Simulation summary

Crystal	Symmetry	Functional	Remark	Result
TiNiSi-type CoMnSi	-	DFT-r2SCAN	-	maximum phonon wavenumber 445 1/cm; mean vibrational frequency 261 1/cm; Debye temperature from the mean lattice vibrational frequency 501 K; maximum phonon gap width Δω$_{max}$ 54 1/cm; zero-point energy 48.6 meV/atom; c$_V$(298 K) 0.456 J/(g K)
Cd$_7$MgO$_8$	P3m1, No. 156	DFT-r2SCAN	-	maximum phonon wavenumber 543 1/cm; maximum longitudinal phonon frequency at the Gamma point 532 1/cm; mean vibrational frequency 273 1/cm; Debye temperature from the mean lattice vibrational frequency 523 K; maximum phonon gap width Δω$_{max}$ 67 1/cm; zero-point energy 50.7 meV/atom
Sc$_2$O$_3$	R$\bar{3}$c, No. 167	DFT-r2SCAN	-	maximum phonon wavenumber 729 1/cm; maximum longitudinal phonon frequency at the Gamma point 729 1/cm; mean vibrational frequency 368 1/cm; Debye temperature from the mean lattice vibrational frequency 707 K; maximum phonon gap width Δω$_{max}$ 0 1/cm; zero-point energy 68.5 meV/atom
Ni$_2$LiP$_3$O$_{10}$	P2$_1$/m, No. 11	r²SCAN+U	-	maximum phonon wavenumber 1266 1/cm; maximum longitudinal phonon frequency at the Gamma point 1266 1/cm; mean vibrational frequency 503 1/cm; Debye temperature from the mean lattice vibrational frequency 965 K; maximum phonon gap width Δω$_{max}$ 148 1/cm; zero-point energy 93.5 meV/atom
TiAsO$_4$F	C2/c, No. 15	DFT-r2SCAN	-	maximum phonon wavenumber 991 1/cm; maximum longitudinal phonon frequency at the Gamma point 990 1/cm; mean vibrational frequency 401 1/cm; Debye temperature from the mean lattice vibrational frequency 770 K; maximum phonon gap width Δω$_{max}$ 201 1/cm; zero-point energy 74.6 meV/atom
InCu$_2$BiSe$_4$	I$\bar{4}$2m, No. 121	r²SCAN+rVV10	-	maximum phonon wavenumber 226 1/cm; maximum longitudinal phonon frequency at the Gamma point 213 1/cm; mean vibrational frequency 122 1/cm; Debye temperature from the mean lattice vibrational frequency 233 K; maximum phonon gap width Δω$_{max}$ 8 1/cm; zero-point energy 22.6 meV/atom
hexagonal B2 Co3 Dy1	#191	DFT-r2SCAN	-	maximum phonon wavenumber 648 1/cm; mean vibrational frequency 309 1/cm; Debye temperature from the mean lattice vibrational frequency 592 K; maximum phonon gap width Δω$_{max}$ 44 1/cm; zero-point energy 57.4 meV/atom; c$_V$(298 K) 0.337 J/(g K)
RuLu$_6$O$_{12}$	R$\bar{3}$, No. 148	DFT-r2SCAN	may be too low, without LO-TO splitting	maximum phonon wavenumber 647 1/cm
Al$_2$PbS$_4$	Cccm, No. 66	DFT-r2SCAN	-	maximum phonon wavenumber 519 1/cm; mean vibrational frequency 239 1/cm; Debye temperature from the mean lattice vibrational frequency 458 K; maximum phonon gap width Δω$_{max}$ 19 1/cm; zero-point energy 44.4 meV/atom; c$_V$(298 K) 0.390 J/(g K)
MnMgAsO$_6$	P$\bar{3}$1c, No. 163	r²SCAN+U	may be too low, without LO-TO splitting	maximum phonon wavenumber 713 1/cm
ZnCa$_4$O$_5$	I4, No. 79	DFT-r2SCAN	-	maximum phonon wavenumber 580 1/cm; maximum longitudinal phonon frequency at the Gamma point 580 1/cm; mean vibrational frequency 287 1/cm; Debye temperature from the mean lattice vibrational frequency 550 K; maximum phonon gap width Δω$_{max}$ 0 1/cm; zero-point energy 53.3 meV/atom
Al$_2$Se$_3$	Cc, No. 9	DFT-r2SCAN	-	maximum phonon wavenumber 447 1/cm; maximum longitudinal phonon frequency at the Gamma point 440 1/cm; mean vibrational frequency 210 1/cm; Debye temperature from the mean lattice vibrational frequency 403 K; maximum phonon gap width Δω$_{max}$ 75 1/cm; zero-point energy 39.0 meV/atom